Simulation summary

| Compound | Case | Method | Remark | Result |
|---|---|---|---|---|
| aqueous deprotonation with ligand loss [La(SO4)(H2O)8]⁺ → [La(SO4)(OH)(H2O)6] + H2O + H⁺ | ligand, in any protonation state: sulfate | ωB97M-V/SMD//B3LYP-D4 with 12 explicit outer waters | this method missed its lab check; the method's mean absolute error on like measurements is 1.6 log units | acid dissociation exponent at 25 °C 8.8; standard reaction Gibbs energy at 25 °C 50.3 kJ mol⁻¹ |
| aqueous-phase deprotonation step [Pb(C2O4)(H2O)2] → [Pb(C2O4)(OH)(H2O)]⁻ + H⁺ | ligand, in any protonation state: oxalate | r²SCAN-D4/SMD//B3LYP-D4 with no outer waters and a literature proton hydration energy | the same calculation in ωB97M-V/SMD missed its lab check; the method's mean absolute error on like measurements is 4.0 log units | acid dissociation exponent at 25 °C 10.0 |
| aqueous-phase deprotonation step [Ge(C6H4O2)2(H2O)2] → [Ge(C6H4O2)2(OH)(H2O)]⁻ + H⁺ | ligand, in any protonation state: catecholate | PBE0-D3(BJ)/SMD//B3LYP-D4 with 12 explicit outer waters | the same calculation in ωB97M-V/SMD missed its lab check; the method's mean absolute error on like measurements is 2.2 log units | acid dissociation exponent at 25 °C 1.1 |
| acid dissociation [TeF(OH)3(H2O)] ⇌ [TeOF(OH)2]⁻ + H2O + H⁺ in aqueous solution | - | ωB97M-V/C-PCM//B3LYP-D4 with no outer waters and a literature proton hydration energy | the same calculation in ωB97M-V/SMD missed its lab check | acid dissociation exponent at 25 °C 6.1 |